We ran DFT (r2SCAN) on a neutral niobium-on-palladium antisite defect (site 1 of 5) in AlNbPd14 [P4/mmm] (cell size N_atoms = 32) and found that its mean outward NN displacement Δr around the defect is -0.036 Å and its greatest distance moved by any host atom is 0.047 Å.
We ran DFT (r2SCAN) on a neutral palladium monovacancy (site 3 of 3) in Pd5V3 [Cmmm] (cell size N_atoms = 32) (remark: doubtful: the cells may be in different spin or electronic states, so their differences needn't come from the stated change) and found that its mean outward NN displacement Δr around the defect is -0.046 Å and its greatest distance moved by any host atom is 0.153 Å.
When a neutral oxygen monovacancy in MgOSc2Y [P4/mmm] (cell size N_atoms = 30) is calculated with DFT (r2SCAN), the mean outward NN displacement Δr around the defect is 0.045 Å and the greatest distance moved by any host atom is 0.081 Å.
When a neutral tin-on-aluminum antisite defect in Al3CoLa3Sn2 [P31m] (cell size N_atoms = 27) is calculated with DFT (r2SCAN), the mean outward NN displacement Δr around the defect is 0.058 Å and the greatest distance moved by any host atom is 0.114 Å.
We ran DFT (r2SCAN) on a neutral Ir-on-Nb antisite (12-fold site) in Nb4Ru5Ir [P-1] (30-atom cell) and found that its mean outward NN displacement Δr around the defect is -0.054 Å and its greatest distance moved by any host atom is 0.495 Å.
When a neutral vanadium monovacancy in N4Nb2TaV [P3m1] (cell size N_atoms = 32) is calculated with DFT (r2SCAN), the mean outward NN displacement Δr around the defect is 0.113 Å and the greatest distance moved by any host atom is 0.139 Å.
We ran DFT (r2SCAN) on a neutral indium monovacancy (site 1 of 2) in As8Ga5In3 [Fmm2] (cell size N_atoms = 32) and found that its mean outward NN displacement Δr around the defect is -0.284 Å and its greatest distance moved by any host atom is 0.311 Å.
We ran DFT (r2SCAN) on a neutral magnesium-on-iridium antisite defect (site 2 of 2) in Ir2Mg3Si2Zn [P3m1] (cell size N_atoms = 32) and found that its mean outward NN displacement Δr around the defect is 0.158 Å and its greatest distance moved by any host atom is 0.159 Å.
We ran DFT (r2SCAN) on a neutral iron monovacancy (3-fold site) in B5Fe12Si [Immm] (cell size N_atoms = 36) and found that its mean outward NN displacement Δr around the defect is -0.054 Å and its greatest distance moved by any host atom is 0.096 Å.
When a neutral germanium monovacancy (site 2 of 4) in Ge4Pd3Rh [Pm] (cell size N_atoms = 32) is calculated with DFT (r2SCAN) (remark: doubtful: the result may have an error that comes from the set-up or the analysis), the mean outward NN displacement Δr around the defect is -0.016 Å.
We ran DFT (r2SCAN) on a neutral tantalum monovacancy (site 2 of 3) in Nb6PdTa5 [Immm] (cell size N_atoms = 24) and found that its mean outward NN displacement Δr around the defect is -0.117 Å and its greatest distance moved by any host atom is 0.163 Å.
When a neutral Fe vacancy in Fe4CoPd2Ni [P4/mmm] (32-atom cell) is calculated with DFT (r2SCAN), the mean outward NN displacement Δr around the defect is -0.052 Å and the greatest distance moved by any host atom is 0.170 Å.
When a neutral Bi-on-As antisite in Ga4AsBi3 [P-43m] (32-atom cell) is calculated with DFT (r2SCAN), the mean outward NN displacement Δr around the defect is 0.216 Å and the greatest distance moved by any host atom is 0.216 Å.
We ran DFT (r2SCAN) on a neutral indium-on-gallium antisite defect (site 2 of 2) in As2Ga3InSb2 [Cmm2] (cell size N_atoms = 32) and found that its mean outward NN displacement Δr around the defect is 0.136 Å and its greatest distance moved by any host atom is 0.142 Å.
We ran DFT (r2SCAN) on a neutral Si vacancy (site 3 of 7) in Sn8Si7C [P1] (32-atom cell) and found that its mean outward NN displacement Δr around the defect is -0.389 Å and its greatest distance moved by any host atom is 0.691 Å.
We ran DFT (r2SCAN) on a neutral aluminum monovacancy (site 2 of 2) in Al2Cu5V [Pmmm] (cell size N_atoms = 32) and found that its mean outward NN displacement Δr around the defect is -0.214 Å and its greatest distance moved by any host atom is 0.234 Å.
We ran DFT (r2SCAN) on a neutral gold-on-copper antisite defect in Au6Cu2Ga [C2/m] (cell size N_atoms = 36) and found that its mean outward NN displacement Δr around the defect is 0.060 Å and its greatest distance moved by any host atom is 0.227 Å.
When a neutral aluminum-on-yttrium antisite defect in AlPd2Y [P63/mmc] (cell size N_atoms = 32) is calculated with DFT (r2SCAN), the mean outward NN displacement Δr around the defect is -0.115 Å and the greatest distance moved by any host atom is 0.140 Å.
We ran DFT (r2SCAN) on a neutral yttrium-on-platinum antisite defect in Al3Pt2Y [P-3m1] (cell size N_atoms = 54) and found that its mean outward NN displacement Δr around the defect is 0.163 Å and its greatest distance moved by any host atom is 0.180 Å.
We ran r²SCAN+D3(BJ) on a neutral Se vacancy (site 1 of 5) in In4Ga4S3Se5 [P3m1] (48-atom cell) and found that its mean outward NN displacement Δr around the defect is -0.357 Å and its greatest distance moved by any host atom is 0.363 Å.
We ran DFT (r2SCAN) on a neutral Ta vacancy (11-fold site) in Ta5Al3 [Fmmm] (32-atom cell) and found that its mean outward NN displacement Δr around the defect is -0.065 Å and its greatest distance moved by any host atom is 0.565 Å.
When a neutral antimony monovacancy (4-fold site) in Co5Nb4Sb5 [I-4] (cell size N_atoms = 28) is calculated with DFT (r2SCAN), the mean outward NN displacement Δr around the defect is -0.004 Å and the greatest distance moved by any host atom is 0.058 Å.
We ran DFT (r2SCAN) on a neutral scandium monovacancy (next to 8 Pd and 6 Sc) in Pd3Sc4Zn [P4/mmm] (cell size N_atoms = 32) and found that its mean outward NN displacement Δr around the defect is 0.007 Å and its greatest distance moved by any host atom is 0.393 Å.
When a neutral zinc monovacancy (next to 4 S) in Mg2S5TeZn4 [P3] (cell size N_atoms = 36) is calculated with DFT (r2SCAN), the mean outward NN displacement Δr around the defect is -0.012 Å and the greatest distance moved by any host atom is 0.096 Å.
When a neutral molybdenum monovacancy (site 3 of 5) in Mo12PtSi3 [Pmmm] (cell size N_atoms = 32) is calculated with DFT (r2SCAN), the mean outward NN displacement Δr around the defect is -0.027 Å and the greatest distance moved by any host atom is 0.150 Å.
We ran DFT (r2SCAN) on a neutral platinum monovacancy (next to 2 Mo and 10 Pt) in MoPt5 [P-62m] (cell size N_atoms = 36) and found that its mean outward NN displacement Δr around the defect is -0.070 Å and its greatest distance moved by any host atom is 0.126 Å.
We ran DFT (r2SCAN) on a neutral Sn vacancy (next to 2 Ge and 2 Si) in Si5Ge3Sn2 [Imm2] (30-atom cell) and found that its mean outward NN displacement Δr around the defect is -0.377 Å and its greatest distance moved by any host atom is 0.478 Å.
When a neutral gold monovacancy (next to 6 Ag and 6 Au) in Ag2Au3 [P4/m] (cell size N_atoms = 30) is calculated with DFT (r2SCAN), the mean outward NN displacement Δr around the defect is -0.040 Å and the greatest distance moved by any host atom is 0.075 Å.
We ran r²SCAN+D3(BJ) on a neutral tellurium-on-bismuth antisite defect in Bi2MgTe4 [R-3m] (cell size N_atoms = 28) and found that its mean outward NN displacement Δr around the defect is 0.080 Å and its greatest distance moved by any host atom is 0.190 Å.
When a neutral Ga vacancy in Ca2AuGa [Fm-3m] (32-atom cell) is calculated with DFT (r2SCAN), the mean outward NN displacement Δr around the defect is 0.002 Å and the greatest distance moved by any host atom is 0.006 Å.
We ran DFT-PBEsol on a neutral barium monovacancy (site 1 of 3) in Ag2Ba5Sn [Fmmm] (cell size N_atoms = 32) and found that its mean outward NN displacement Δr around the defect is -0.082 Å and its greatest distance moved by any host atom is 0.311 Å.
We ran hybrid DFT (HSE06) on a neutral selenium-on-beryllium antisite defect (site 2 of 2) in Be3S2Se2Zn [Cmm2] (cell size N_atoms = 32) and found that its mean outward NN displacement Δr around the defect is 0.338 Å and its greatest distance moved by any host atom is 0.419 Å.